Computed values

wolframite-type ScTaO4, Sn at the Sc position (Sn_Sc), 1 out of 4 by DFT-r2SCAN => substitution energy 7.04 eV
Ra2ScPtO6 in Fm-3m, no. 225, S at the O position (S_O), 1 out of 24 by DFT-PBEsol => substitution energy 3.16 eV
Cu2ZnSiS2Se2 in Fmm2, no. 42, B at the Si position (B_Si), 1 out of 4 by OFR2 (remark: doubtful: it includes the strain energy of another functional's geometry) => substitution energy 0.90 eV
Na2SnBr4 in Cmmm, no. 65, Tl at the Sn position (Tl_Sn), 1 out of 4 by DFT-PBEsol => substitution energy 0.78 eV
Au5Ag in P4/mmm, no. 123, Pt at the Ag position (Pt_Ag), 1 out of 4 by DFT-r2SCAN => substitution energy 0.13 eV
Pt7In in Fm-3m, no. 225, Ga at the In position (Ga_In), 1 out of 8 by r²SCAN+SOC (remark: doubtful: it includes the strain energy of another functional's geometry) => substitution energy -0.14 eV
Ni5InTe in P4/mmm, I substituting for Te, 1 in 4 by DFT (LDA) (remark: doubtful: it includes the strain energy of another functional's geometry) => substitution energy 1.01 eV
Ta2CrC3 in P-3m1, no. 164, Cu at the Cr position (Cu_Cr), 1 out of 8 by r²SCAN+rVV10 (remark: doubtful: it includes the strain energy of another functional's geometry) => substitution energy 3.28 eV
ZnAlNO in Pca2_1, no. 29, As at the N position (As_N), 1 out of 8 by DFT (LDA) (remark: doubtful: it includes the strain energy of another functional's geometry) => substitution energy 4.34 eV
ordered Ga0.4Al0.6N in Imm2, no. 44, Sn at the Al position (Sn_Al) (site 2 of 2), 1 out of 15 by DFT (LDA) (remark: doubtful: it includes the strain energy of another functional's geometry) => substitution energy 5.41 eV
VWCr2 in P4/mmm, no. 123, Nb at the W position (Nb_W), 1 out of 8 by OFR2 (remark: doubtful: it includes the strain energy of another functional's geometry) => substitution energy 0.31 eV
Al2B3As3Sb2 in C2, no. 5, Ga at the Al position (Ga_Al) (site 2 of 2), 1 out of 10 by DFT (LDA) (remark: doubtful: it includes the strain energy of another functional's geometry) => substitution energy 0.08 eV